DFT results

CdCu₂GeS₂Te₂ in C2, no. 5 by HSE06 + SOC => undoped conductivity over relaxation time (best conducting, 600 K) 0.00026 ×10¹⁸ per Ω m s, undoped conductivity over relaxation time (best conducting, 900 K) 0.011 ×10¹⁸ per Ω m s, undoped conductivity over relaxation time (second, 600 K) 0.00024 ×10¹⁸ per Ω m s, undoped conductivity over relaxation time (second, 900 K) 0.011 ×10¹⁸ per Ω m s, undoped conductivity over relaxation time (third, 600 K) 0.00020 ×10¹⁸ per Ω m s, undoped conductivity over relaxation time (third, 900 K) 0.010 ×10¹⁸ per Ω m s
Pt₄Sb₄Zr₃ in I-42m, no. 121 by r²SCAN + SOC (remark: The undoped crystal's own electrons and holes change the coefficient by 10 μV/K or more up to 10¹⁸ per cm³ at 900 K, and the second set's often at heavier doping and lower temperature too. Those values hang on the gap, and on giving electrons and holes the same relaxation time. HSE06 gives these bands a gap of 1.31 eV) => undoped conductivity over relaxation time (a, 600 K) 0.00014 ×10¹⁸ per Ω m s, undoped conductivity over relaxation time (a, 900 K) 0.011 ×10¹⁸ per Ω m s, undoped conductivity over relaxation time (c, 600 K) 0.00014 ×10¹⁸ per Ω m s, undoped conductivity over relaxation time (c, 900 K) 0.010 ×10¹⁸ per Ω m s
O₂Tb₂Te in I4/mmm, no. 139 by HSE06 => undoped conductivity over relaxation time (900 K) 0.00043 ×10¹⁸ per Ω m s
Al₄CoPr in Pmma, no. 51 by r²SCAN + SOC (remark: The undoped crystal's own electrons and holes change the coefficient by 10 μV/K or more up to 10²¹ per cm³ at 300 K, up to 10²¹ at 600 K and up to 10²¹ at 900 K, and the second set's often at heavier doping and lower temperature too. Those values, of which some even have their sign reversed, hang on the overlap, and on giving electrons and holes the same relaxation time. In the DFT code and without spin-orbit coupling, HSE06 gives these bands no gap) => undoped conductivity over relaxation time (a, 300 K) 79 ×10¹⁸ per Ω m s, undoped conductivity over relaxation time (a, 600 K) 87 ×10¹⁸ per Ω m s, undoped conductivity over relaxation time (a, 900 K) 94 ×10¹⁸ per Ω m s, undoped conductivity over relaxation time (b, 300 K) 62 ×10¹⁸ per Ω m s, undoped conductivity over relaxation time (b, 600 K) 69 ×10¹⁸ per Ω m s, undoped conductivity over relaxation time (b, 900 K) 78 ×10¹⁸ per Ω m s